First-principles data

TmNi2Ge2 (I4/mmm), (001) surface
functional: RPBE
remark: on the Tm side of (001), next to Tm
RPBE activation energy for CO$_2$* dissociation: 0.62 eV
RPBE transition-state energy for CO$_2$ dissociation: -0.78 eV
E$_{ads}$(dissociated CO$_2$, adjacent fragments, RPBE): -1.24 eV

Zr4ZnGa10Al (Pmm2)
functional: r2SCAN+rVV10
modulus of rigidity (G): 82 GPa
Young's modulus (Y): 198 GPa

V$_2$MoRe (Fm$\bar{3}$m), (110) facet
functional: r²SCAN
surface energy σ: 3.26 J/m2

Zn2BeO3 (Cmc21)
functional: r2SCAN+rVV10
mass density: 5.30 g/cm3
energy relative to competing phases: 16 meV/atom
crystal binding energy relative to isolated atoms: 4.71 eV per atom

U$_3$Ni$_2$Si$_7$ (Pm)
functional: r²SCAN
mass density: 8.51 g/cm3
energy relative to competing phases: 39 meV/atom
crystal binding energy relative to isolated atoms: 5.37 eV per atom
total DOS at the Fermi energy: 0.46 per eV per atom

AgFeMo$_2$O$_8$ (P2/c)
functional: r2SCAN+rVV10
modulus of rigidity (G): 42 GPa
Young's modulus (Y): 112 GPa

orthorhombic perovskite NdLuO$_3$
functional: HSE
remark: 4f levels left out
calculated band gap: 6.16 eV

Li$_4$SrN$_2$ (I4$_1$/amd)
functional: r²SCAN
net spin moment: 0.00 μB per atom